compound  space group  system  theory  remark  result  experimental value
Y2Ir2Si  C2/c  interstitial B  r²SCAN  with the framework broken  B–host binding energy for a single guest atom -0.63 eV  -
laitakarite (Bi4Se2S)  -  -  r2SCAN+D4  -  ρ_calc 8.05 g/cc; E_hull (compound itself excluded from the hull) 12 meV atom⁻¹; DOS(E_F) 0.08 per eV per atom  density 8.28 g/cm³ (laitakarite)
Ni4 Sb3 Te5  R3  -  r2SCAN+rVV10  -  volume per atom 21.0 Å³ per atom  -
As2 S1 Te2  R-3m  N_i  the study of a defect (r2SCAN+rVV10, against HSE06's band edges)  -  defect formation energy at mid-gap under the most favorable growth conditions 2.78 eV; ΔE_f of the interstitial (E_F at mid-gap, μ of the pure element) 1.75 eV  -
Ca1 Rh2 Si2  I4/mmm  -  r²SCAN  -  calculated E_gap 0.00 eV  -
Cu2 Ge1 Hg1 S3 Te1  Cm  -  HSE06  -  calculated min. direct gap 0.88 eV; calculated energy gap including spin-orbit interaction 0.83 eV  -
Cu4 Ge2 S7 Zn1  Cc  -  HSE06  -  calculated min. direct gap 1.73 eV; calculated energy gap including spin-orbit interaction 1.72 eV  -
Ca3In2Ge3O12 garnet  -  (110) surface plane  r²SCAN  -  E_vac − E_VBM 5.81 eV  -
G-lanthanum pyrosilicate  -  -  HSE06  -  calculated min. direct gap 7.01 eV; ρ_calc 4.67 g/cc; E_hull (compound itself excluded from the hull) -42 meV atom⁻¹  density 4.85 g/cm³ (monoclinic)
Mg1 N3 Zr2  Pnma  (010) surface plane  r²SCAN  -  E_vac − E_F 2.34 eV  -
Al1 Mn1 Pt2  I4/mmm  Vac_Mn[0]  r²SCAN  -  total magnetic moment change ΔM upon vacancy formation 4.69 μ_B  -
Sb1 Se2 Te1  P1  (100) surface plane  r2SCAN+rVV10  a learned potential puts a cut that couldn't be used 0.09 J/m² lower  CBM depth below vacuum (semi-local functional) 4.77 eV; depth of the valence band maximum below the vacuum level in semilocal DFT 5.13 eV  -
Hf2ZrB6  P6/mmm  -  r²SCAN  -  volume per atom 10.0 Å³ per atom  -
As2 Ba1 O1 Ti2  P4/mmm  -  LDA  -  net spin moment 0.00 Bohr magnetons per atom  -
AgC6O2N2H5S  P21/c  -  r2SCAN+D4  -  ρ_calc 2.62 g/cc; E_hull (compound itself excluded from the hull) 278 meV atom⁻¹  -
Cd1 Mg15 S32 Zn16  I-4m2  -  r2SCANh  -  calculated energy gap including spin-orbit interaction 3.75 eV; ρ_calc 3.13 g/cc; E_hull (compound itself excluded from the hull) 30 meV atom⁻¹  -
Ba2 Ga1 Ge1 P1  P21/m  -  HSE06  -  calculated E_gap 0.32 eV  -
Cr1 O6 Sb1 Sr2  I4/m  -  r2SCAN+U  -  ρ_calc 6.03 g/cc; E_hull (compound itself excluded from the hull) -35 meV atom⁻¹  -
Ba1 Mg6 O17 P4  R-3m  -  r2SCAN, under hydrostatic pressure  -  bulk modulus under hydrostatic pressure 128 GPa  -
Sc6Te2Se  Pnma  -  r2SCAN+rVV10  -  volume per atom 22.3 Å³ per atom  -
Mg6Ni  P-1  -  r²SCAN  -  enthalpy of formation -0.02 eV/atom  -
Al6 Lu17 O36 Os1  P1  -  r²SCAN  the magnetic order is undecided  net spin moment 0.02 Bohr magnetons per atom  -
Na1 Nb1 O6 Sn1 Sr1  F-43m  -  r²SCAN  -  net spin moment 0.00 Bohr magnetons per atom  -
LaAg2In  Fm-3m  (110) surface  r²SCAN  -  E_vac − E_F 3.38 eV  -
Be1 C64 O64 Ru15  C2/m  -  r2SCAN+rVV10  -  volume per atom 15.0 Å³ per atom  -
Ag1 Sb1 Se1  C2/m  -  r2SCAN+rVV10  -  shear modulus μ 17 GPa; Young's modulus (Y) 45 GPa  -
trimagnesium dinitride (Mg3N2)  Pmma  -  r2SCAN+rVV10  -  B_0 119 GPa  -
Ba2 O6 Sr1 W1  C2/m  -  r2SCAN+rVV10  -  net spin moment 0.00 Bohr magnetons per atom  -
Cu1 Nb2 Si2  Immm  (011) surface plane  r²SCAN  -  surface energy σ 1.98 J m-2  -
Au3 Co5  Cmmm  -  r²SCAN  -  ρ_calc 13.42 g/cc; E_hull (compound itself excluded from the hull) 184 meV atom⁻¹; cohesion energy 4.05 eV/atom; DOS(E_F) 0.47 per eV per atom  -
Mn1 O8 Ta2 Zn2  C2/c  -  HSE06  -  calculated E_gap 3.96 eV  -
Hf3TcIn2  P4/mmm  -  r²SCAN  -  shear modulus μ 52 GPa; Young's modulus (Y) 136 GPa  -